First-principles data

TaNiCuZn (F-43m), Al substituting for Zn, 1 in 8 by r²SCAN → lattice parameter along the a axis 5.949 angstrom, mean dopant-site bond length (CN = 8) 2.558 angstrom, per-atom volume change ΔV/V0 0.220 %
Cu2HgSnTe4 (I-42m), V substituting for Sn, 1 in 4 by r²SCAN → lattice parameter along the a axis 6.204 angstrom, c-axis length 12.39 angstrom, mean dopant-site bond length (CN = 4) 2.645 angstrom, per-atom volume change ΔV/V0 -1.593 %
SO3 (P21/c), Si substituting for S, 1 in 8 by r2SCAN+D3(BJ) → lattice parameter along the a axis 6.052 angstrom, unit-cell edge length b 4.119 angstrom, c-axis length 8.914 angstrom, mean dopant-site bond length (CN = 2) 1.627 angstrom, per-atom volume change ΔV/V0 0.359 %
orthorhombic CrCo2 (Cmcm) by r²SCAN → lattice parameter along the a axis 2.459 angstrom, unit-cell edge length b 12.78 angstrom, c-axis length 3.931 angstrom, ρ 9.135 g/cm3, mean nearest-neighbor separation 2.421 angstrom, minimum nearest-neighbour distance 2.417 angstrom
trigonal RbLiTeCl6 (P312) by HSE06 → lattice parameter along the a axis 6.698 angstrom, c-axis length 7.371 angstrom, ρ 2.509 g/cm3, mean nearest-neighbor separation 2.640 angstrom, minimum nearest-neighbour distance 2.547 angstrom
tetragonal CoPtNi2Al4 (P4mm) by PBEsol → lattice parameter along the a axis 2.873 angstrom, c-axis length 11.88 angstrom
cubic Ag3Te (Pm-3m), Pb substitutional on Ag, 1 out of 24 by r²SCAN → lattice parameter along the a axis 4.370 angstrom, mean dopant-site bond length (CN = 12) 3.269 angstrom, per-atom volume change ΔV/V0 3.797 %
tetragonal Ti2Ir2Co2ZnIn (P-4m2) by PBEsol → lattice parameter along the a axis 4.255 angstrom, c-axis length 6.105 angstrom
tetragonal LaPd4Ge2 (P4_2/mnm) by r²SCAN → lattice parameter along the a axis 7.958 angstrom, c-axis length 3.922 angstrom
tetragonal Sc4Co3Ga (P4/mmm) by PBEsol → lattice parameter along the a axis 3.110 angstrom, c-axis length 12.80 angstrom
AgGa2S3I (Cm), Se substituting for S (next to 2 Ag and 2 Ga), 1 in 15 by HSE06 → lattice parameter along the a axis 12.97 angstrom, unit-cell edge length b 3.761 angstrom, c-axis length 7.368 angstrom, mean dopant-site bond length (CN = 4) 2.550 angstrom, per-atom volume change ΔV/V0 0.947 %
tetragonal ZrTiPdIn (P4mm) by r²SCAN → lattice parameter along the a axis 3.054 angstrom, c-axis length 7.991 angstrom
tetragonal Ta5VSn2 (P-4m2) by r²SCAN → lattice parameter along the a axis 5.264 angstrom, c-axis length 5.204 angstrom
tetragonal LiVN2 (I-42d), Zn substitutional on Li, 1 out of 8 by r²SCAN → lattice parameter along the a axis 4.593 angstrom, c-axis length 8.485 angstrom, mean dopant-site bond length (CN = 4) 2.040 angstrom, per-atom volume change ΔV/V0 -0.446 %
CoO8Cl2, S substituting for Cl in a sheet, 1 in 6 by r²SCAN → lattice parameter along the a axis 4.804 angstrom, vertical height h between the lowest and highest atoms 6.285 angstrom, mean dopant-site bond length (CN = 4) 1.479 angstrom, per-atom area change ΔA/A0 0.131 %
Sc2NiAg (P4/mmm) by r²SCAN → lattice parameter along the a axis 3.214 angstrom, c-axis length 6.869 angstrom
RhNiCu2Al4 (C2), Pt substituting for Ni, 1 in 4 by r²SCAN → lattice parameter along the a axis 5.904 angstrom, unit-cell edge length b 11.74 angstrom, c-axis length 2.975 angstrom, mean dopant-site bond length (CN = 8) 2.583 angstrom, per-atom volume change ΔV/V0 1.424 %
trigonal SiBi4Se7 (P-3m1), Te substitutional on Bi (site 1 of 2), 1 out of 12 by r2SCAN+rVV10 → lattice parameter along the a axis 4.130 angstrom, c-axis length 22.59 angstrom, mean dopant-site bond length (CN = 6) 3.038 angstrom, per-atom volume change ΔV/V0 1.370 %
rocksalt magnesium selenide, Cr substitutional on Mg, 1 out of 16 by r²SCAN → lattice parameter along the a axis 5.459 angstrom, mean dopant-site bond length (CN = 6) 2.706 angstrom, per-atom volume change ΔV/V0 -0.266 %
cubic Sr6TiO8 (Fm-3m), K substitutional on Sr, 1 out of 12 by PBEsol → lattice parameter along the a axis 9.983 angstrom, mean dopant-site bond length (CN = 6) 2.614 angstrom, per-atom volume change ΔV/V0 0.864 %
monoclinic WMo2Ge3Si3 (Cm) by r²SCAN → lattice parameter along the a axis 8.629 angstrom, unit-cell edge length b 3.264 angstrom, c-axis length 9.799 angstrom
monoclinic W2S3Te (C2/m) by r2SCAN+D3(BJ) → lattice parameter along the a axis 26.42 angstrom, unit-cell edge length b 3.256 angstrom, c-axis length 5.600 angstrom, ρ 8.274 g/cm3, mean nearest-neighbor separation 2.452 angstrom, lattice angle β of the conventional cell 99.72 °
hexagonal Ti5CuSb3 (P6_3/mcm), Ge substitutional on Sb, 1 out of 12 by r²SCAN → lattice parameter along the a axis 8.114 angstrom, c-axis length 5.461 angstrom, mean dopant-site bond length (CN = 9) 2.770 angstrom, per-atom volume change ΔV/V0 -0.996 %
cubic CaScZn4 (F-43m) by r²SCAN → lattice parameter along the a axis 7.540 angstrom
AuCu I, Ag substitutional on Au, 1 out of 16 by r²SCAN → lattice parameter along the a axis 2.869 angstrom, c-axis length 3.525 angstrom, mean dopant-site bond length (CN = 12) 2.751 angstrom, per-atom volume change ΔV/V0 -0.056 %
chalcopyrite ZnSnAs2 (I-42d) by r²SCAN → lattice parameter along the a axis 5.864 angstrom, c-axis length 11.77 angstrom [experiment: a = 5.852, c = 11.705 Å (tetragonal)]
rhombohedral YZr2Zn9 (R-3m) by r²SCAN → lattice parameter along the a axis 5.250 angstrom, c-axis length 24.91 angstrom, ρ 7.204 g/cm3, mean nearest-neighbor separation 2.673 angstrom, minimum nearest-neighbour distance 2.553 angstrom
Ag2Cu2Al (P3m1) by r²SCAN → lattice parameter along the a axis 2.799 angstrom, c-axis length 21.61 angstrom
hexagonal BaNi2Al9 (P6/mmm), Ag substitutional on Ni, 1 out of 4 by r²SCAN → lattice parameter along the a axis 8.013 angstrom, c-axis length 3.991 angstrom, mean dopant-site bond length (CN = 9) 2.606 angstrom, per-atom volume change ΔV/V0 3.644 %
cubic Fe12PtPd3 (Im-3m), Au substitutional on Pd, 1 out of 6 by PBEsol → lattice parameter along the a axis 7.355 angstrom, mean dopant-site bond length (CN = 12) 2.618 angstrom, per-atom volume change ΔV/V0 0.399 %
kagome metal potassium vanadium antimonide, Ga substitutional on Sb (6-fold site), 1 out of 15 by r²SCAN → lattice parameter along the a axis 5.436 angstrom, c-axis length 9.201 angstrom, mean dopant-site bond length (CN = 6) 2.710 angstrom, per-atom volume change ΔV/V0 -0.906 %
orthorhombic copper germanium sulfide (Imm2) by r²SCAN → lattice parameter along the a axis 3.750 angstrom, unit-cell edge length b 11.10 angstrom, c-axis length 5.276 angstrom